[optB88-vdW//r²SCAN+rVV10] amorphous Al2O3 with 7.2×10¹⁴ OH/cm², reaction O-H* + MoO2Br2 → O-MoO2Br* + HBr at a full inhibitor layer of (dimethylamino)trimethylsilane (bound by SiMe3(NMe2) + H* → SiC3H9* + C2H7N; 2.7 per nm²), less one molecule per cell,, 1.11 nm² of surface per supercell (remark: not checked against measurements; one patch of a glass that a learned potential made; the slab has a lower form): TS energy relative to separated reactants = -0.84 eV, activation energy from the adsorbed state = 0.63 eV, change in transition-state energy on inhibition, inhibited minus uninhibited, most favourable site on each surface = 0.11 eV, E(adsorbed products) − E(separated reactants) = -1.08 eV, reaction energy to the fully separated products, referenced to the separated reactants = -0.61 eV
[rev-vdW-DF2//r²SCAN+rVV10] α-cristobalite SiO2(101) slab terminated by single silanols at a coverage of 4.9 nm⁻², reaction O-[C3H9Si]* + MoO2Cl2 → O-MoOCl2(O[C3H9Si])* at a full inhibitor layer of (dimethylamino)trimethylsilane (bound by SiMe3(NMe2) + H* → SiC3H9* + C2H7N; 2.5 per nm²), less one molecule per cell,, 1.63 nm² of surface per supercell (remark: not checked against measurements): TS energy relative to separated reactants = 1.60 eV, activation energy from the adsorbed state = 2.19 eV, E(adsorbed products) − E(separated reactants) = -0.38 eV
[rev-vdW-DF2 on r²SCAN+rVV10 geometries] organosilicate glass (SiCOH) with one methyl group to each Si (modelled as Si22C22O33H66), reaction Si-CH3 + H2 → Si-H + CH4 of one molecule with one Si-CH3 bond, at one 1.86 Å bond picked for a low transition state, with the attacked Si bonded to 2 O and 2 C, and the leaving C to 3 H and 1 Si at angles of 110°, 111° and 112° to the bond (remark: barely checked against measurements; the glass is a bond-switching model; other bonds change too; probably about 0.2 eV too low, to judge by coupled cluster on molecules): energy of the transition state with respect to the separated reactants (free molecule and glass) = 2.75 eV, barrier to reaction from the molecule's energetically most favourable state beside the bond = 2.83 eV
[r²SCAN+rVV10] amorphous Ta2O5 with 4.7×10¹⁴ OH/cm², reaction O-[C4H12NSi]* + HfCl4 → O-HfCl3* + [C4H12NSi]Cl at a full inhibitor layer of bis(dimethylamino)dimethylsilane (bound by SiMe2(NMe2)2 + H* → SiC4H12N* + C2H7N; 3.1 per nm²), 1.27 nm² of surface per supercell (remark: not checked against measurements; one patch of a glass that a learned potential made; the slab has a lower form): TS energy relative to separated reactants = 1.22 eV, activation energy from the adsorbed state = 1.65 eV, E(adsorbed products) − E(separated reactants) = -0.02 eV, reaction energy to the fully separated products, referenced to the separated reactants = 0.09 eV
[HSE06-D3(BJ)//r²SCAN+rVV10] F-terminated amorphous HfO2 (6.7 F nm⁻²), reaction F* + aniline → NHPh* + HF, 1.19 nm² of surface per supercell (remark: r2SCAN+rVV10 missed its lab check on barriers; one patch of a glass that a learned potential made; the slab has a lower form): TS energy relative to separated reactants = 0.49 eV
[r²SCAN+rVV10] bare TiN(100), reaction Ru(EtCp)(dmpd) → Ru(EtCp)* + dmpd* (Ru(EtCp)(dmpd) = (2,4-dimethylpentadienyl)(ethylcyclopentadienyl)ruthenium) at a full inhibitor layer of butanethiol (bound by BuSH → C4H9S* + ½ H2; 5.6 per nm²), less one molecule per cell,, 1.78 nm² cell (remark: not checked against measurements; from a constrained structure, not a true saddle; the inhibitors move aside, over an unknown barrier; the reference layer relaxed to a lower form): TS energy relative to separated reactants = 7.97 eV, change in transition-state energy on inhibition, inhibited minus uninhibited, most favourable site on each surface = 7.89 eV
[r²SCAN on r²SCAN+rVV10 geometries] a-SiCN:H with 21 at.% H (modeled as Si46N32C26H28), reaction Si-H + NH3 → Si-NH2 + H2 of one molecule with one Si-H bond, single typical site, bond length 1.48 Å, target Si coordination: 1 H, 1 N, 2 C, leaving H coordination: 1 Si (remark: barely checked against measurements; the glass is a bond-switching model; this glass's gap and easiest reactions may be those of defects; probably about 0.2 eV too low, to judge by coupled cluster on molecules): energy of the transition state with respect to the separated reactants (free molecule and glass) = 2.20 eV, barrier to reaction from the molecule's energetically most favourable state beside the bond = 2.34 eV
[r²SCAN+rVV10] bare Ru(0001), reaction Hf(MeCp)2Me(OMe) → C14H19HfO* + H* (by C-H scission; Hf(MeCp)2Me(OMe) = methoxo(methyl)bis(methylcyclopentadienyl)hafnium) at a full inhibitor layer of butanal (bound by butanal → C4H7O* + ½ H2; 3.8 per nm²), less one molecule per cell,, 1.57 nm² cell (remark: not checked against measurements): TS energy relative to separated reactants = -0.06 eV, activation energy from the adsorbed state = 1.13 eV, change in transition-state energy on inhibition, inhibited minus uninhibited, most favourable site on each surface = 2.27 eV, E(adsorbed products) − E(separated reactants) = -0.63 eV
[rev-vdW-DF2//r²SCAN+rVV10] clean W(110), reaction MoCp2H2 → MoH(C5H5)2* + H* (MoCp2H2 = bis(cyclopentadienyl)dihydridomolybdenum) at a full inhibitor layer of aniline (bound by aniline → C6H6N* + ½ H2; 2.0 per nm²), less one molecule per cell,, 1.48 nm² of surface per supercell (remark: not checked against measurements; an unconfirmed saddle): TS energy relative to separated reactants = -4.11 eV, activation energy from the adsorbed state = 0.04 eV, change in transition-state energy on inhibition, inhibited minus uninhibited, most favourable site on each surface = 0.36 eV
[r²SCAN+rVV10] clean TiSi2(001) with the C54 structure, reaction [C4H10O3P]H* + Hf(NMe2)4 → [C4H10O3P]Hf(NMe2)3* + HNMe2 (Hf(NMe2)4 = tetrakis(dimethylamido)hafnium) at a full inhibitor layer of butylphosphonic acid (bound by BuPO3H2 → PC4H10O3* + H*; 3.8 per nm²), 1.57 nm² of surface per supercell (remark: not checked against measurements; other bonds change too; the slab has a lower form; the top may be a constrained point on the way into the layer): TS energy relative to separated reactants = -0.41 eV
[HSE06-D3(BJ)//r²SCAN+rVV10] amorphous TiO2 with 4.1×10¹⁴ OH/cm², reaction [C5H13O2Si]* + Ru(tmm)(CO)3 → [C5H13O2Si]Ru(tmm)(CO)2* + CO (Ru(tmm)(CO)3 = tricarbonyl(trimethylenemethane)ruthenium) at a full inhibitor layer of trimethoxy(propyl)silane (bound by Si(nPr)(OMe)3 + H* → SiC5H13O2* + CH4O; 2.0 per nm²), less one molecule per cell,, 1.46 nm² of surface per supercell (remark: not checked against measurements; one patch of a glass that a learned potential made): TS energy relative to separated reactants = 1.30 eV, activation energy from the adsorbed state = 2.22 eV, E(adsorbed products) − E(separated reactants) = 0.78 eV, reaction energy to the fully separated products, referenced to the separated reactants = 0.93 eV
[r²SCAN+rVV10] porous organosilicate glass (SiCOH) with two methyl groups to three Si (modelled as Si27C18O45H54), reaction Si-O + HCl → Si-Cl + H-O of one molecule with one Si-O bond, mean over 3 typical bonds (remark: barely checked against measurements; the glass is a bond-switching model; probably about 0.2 eV too low, to judge by coupled cluster on molecules): energy of the transition state with respect to the separated reactants (free molecule and glass) = 1.20 eV, barrier to reaction from the molecule's energetically most favourable state beside the bond = 1.59 eV
[optB88-vdW//r²SCAN+rVV10] clean Co(0001), reaction HfCl4 → HfCl4* (between the inhibitors) at a full inhibitor layer of (dimethylamino)trimethylsilane (bound by SiMe3(NMe2) → SiC5H14N* + ½ H2; 2.0 per nm²), 1.47 nm² of surface per supercell (remark: not checked against measurements; the inhibitors move aside, over an unknown barrier; the top may be a constrained point on the way into the layer): TS energy relative to separated reactants = -0.71 eV, activation energy from the adsorbed state = 0.07 eV
[optB88-vdW//r²SCAN+rVV10] a-Si3N4 with 4.3 NH2/nm² and 4.3 NH/nm², reaction [C5H9O2]* + HfCp(NMe2)3 → NMe2* + [C5H9O2]Hf(C5H5)(NMe2)2 (HfCp(NMe2)3 = (cyclopentadienyl)tris(dimethylamido)hafnium) at a full inhibitor layer of pivalic acid (bound by tBuCOOH + NH2* → C5H9O2* + NH3; 3.4 per nm²), less one molecule per cell,, 1.16 nm² of surface per supercell (remark: not checked against measurements; from a constrained structure, not a true saddle; its edge-sharing tetrahedra may be unusually reactive; one patch of a glass that a learned potential made; the slab has a lower form): TS energy relative to separated reactants = 3.43 eV, activation energy from the adsorbed state = 4.58 eV
[PBE0-D3(BJ) on r²SCAN+rVV10 geometries] a-Al2SiO5, reaction Al-O + HF → Al-F + H-O of one molecule with one Al-O bond, typical-bond average, N = 2 (remark: barely checked against measurements; a learned potential made the glass; probably about 0.2 eV too low, to judge by coupled cluster on molecules; the search is unsure in glasses with a metal; many such bonds gave no path; the molecule may have easier ways to react; a higher saddle may lie on the way; at some sites a higher saddle may lie on the way): energy of the transition state with respect to the separated reactants (free molecule and glass) = 1.06 eV
[PBE0-D3(BJ) on r²SCAN+rVV10 geometries] organosilicate glass (SiCOH) with one methyl group to three Si (modelled as Si30C10O55H30), reaction Si-O + H2 → Si-H + H-O of one molecule with one Si-O bond, mean over 3 typical bonds (remark: barely checked against measurements; the glass is a bond-switching model; probably about 0.2 eV too low, to judge by coupled cluster on molecules): energy of the transition state with respect to the separated reactants (free molecule and glass) = 2.59 eV, barrier to reaction from the molecule's energetically most favourable state beside the bond = 2.70 eV
[r²SCAN+rVV10] OSG (SiCOH) with a Si-CH2-Si to Si-O-Si ratio of 1:3 (Si32C16O48H32 cell), reaction Si-C + NH3 → Si-NH2 + H-C of one molecule with one Si-C bond, one representative site, d(Si–C) = 1.85 Å, attacked Si bound to 2 O + 2 C, leaving C to 2 H + 2 Si, ∠Si–C–X = 110°, 110°, 111° (remark: barely checked against measurements; the glass is a bond-switching model; probably about 0.2 eV too low, to judge by coupled cluster on molecules): energy of the transition state with respect to the separated reactants (free molecule and glass) = 2.13 eV, barrier to reaction from the molecule's energetically most favourable state beside the bond = 2.65 eV
[HSE06-D3(BJ)//r²SCAN+rVV10] amorphous InGaZnO4 with 6.9×10¹⁴ OH/cm², reaction O-H* + Hf(NMe2)4 → O-Hf(NMe2)3* + HNMe2 (Hf(NMe2)4 = tetrakis(dimethylamido)hafnium) at a full inhibitor layer of butanethiol (bound by BuSH + OH* → C4H9S* + H2O; 5.2 per nm²), less one molecule per cell,, 1.16 nm² of surface per supercell (remark: not checked against measurements; a surface atom is drawn up, over an unknown barrier; an unconfirmed saddle; one patch of a glass that a learned potential made; the slab has a lower form): TS energy relative to separated reactants = 0.99 eV, activation energy from the adsorbed state = 1.62 eV, change in transition-state energy on inhibition, inhibited minus uninhibited, most favourable site on each surface = 2.95 eV
[rev-vdW-DF2//r²SCAN+rVV10] clean Si(001)-2×1, with one As atom just under the site, reaction SiH3CH3(g) → SiH2CH3* + H* (dissociative adsorption) at the two atoms of one dimer (bare Si and bare Si), 2.36 nm² cell (remark: r2SCAN+rVV10 missed its lab check on barriers): transition state energy with respect to the isolated reactants = -0.08 eV, reverse barrier = 1.90 eV
[optB88-vdW//r²SCAN+rVV10] clean Pt(111), reaction Mo(C6H6)2 → C12H11Mo* + H* (by C-H scission), 1.07 nm² of surface per supercell (remark: r2SCAN+rVV10 missed its lab check on barriers; crowded by its periodic images; its electronic state is in doubt): TS energy relative to separated reactants = -1.45 eV
[optB88-vdW//r²SCAN+rVV10] clean Mo(110), reaction Mo(cht)(CO)3 → Mo(cht)(CO)3* (between the inhibitors; Mo(cht)(CO)3 = tricarbonyl(cycloheptatriene)molybdenum) at a full inhibitor layer of bis(dimethylamino)dimethylsilane (bound by SiMe2(NMe2)2 → SiC6H17N2* + ½ H2; 2.0 per nm²), 1.54 nm² of surface per supercell (remark: not checked against measurements; the inhibitors move aside, over an unknown barrier; the top may be a constrained point on the way into the layer): TS energy relative to separated reactants = 0.23 eV, activation energy from the adsorbed state = 1.07 eV
[PBE0-D3(BJ) on r²SCAN+rVV10 geometries] a-Hf2Si2O5N2, reaction Hf-O + HF → Hf-F + H-O of one molecule with one Hf-O bond, at one 1.89 Å bond picked as typical, with the attacked Hf bonded to 3 O and 2 N, and the leaving O to 1 Si and 1 Hf at an angle of 157° to the bond (remark: barely checked against measurements; a learned potential made the glass; probably about 0.2 eV too low, to judge by coupled cluster on molecules; the search is unsure in glasses with a metal; the attacked bond doesn't fully break): energy of the transition state with respect to the separated reactants (free molecule and glass) = 0.47 eV, barrier to reaction from the molecule's energetically most favourable state beside the bond = 0.95 eV
[HSE06-D3(BJ)//r²SCAN+rVV10] AlN(0001), with NH2 on three in four of the top Al atoms and NH3 on the rest, carrying the product of N-H* + RuO4 → N-RuO3(OH)*, reaction RuO3(OH)* + H2 → (RuO3(OH)·H2)* (with its H-H bond parted), 1.00 nm² of surface per supercell (remark: not checked against measurements; a higher saddle may lie on the way; the polar slab has an unscreened field; the reference surface relaxed to a lower form; the surface rearranged as it relaxed): TS energy relative to separated reactants = 0.33 eV, largest Ea from a path minimum = 0.42 eV
[r²SCAN on r²SCAN+rVV10 geometries] a-SiCN:H with 39 at.% H (modeled as Si36N22C28H54), reaction Si-H + NH3 → Si-NH2 + H2 of one molecule with one Si-H bond, r(Si–H) = 1.49 Å, one bond selected for low ETS, attacked Si CN = 1 (H) + 1 (N) + 2 (C), leaving H CN = 1 (Si) (remark: barely checked against measurements; the glass is a bond-switching model; probably about 0.2 eV too low, to judge by coupled cluster on molecules; the highest of 2 saddles): energy of the transition state with respect to the separated reactants (free molecule and glass) = 1.31 eV, barrier to reaction from the molecule's energetically most favourable state beside the bond = 1.69 eV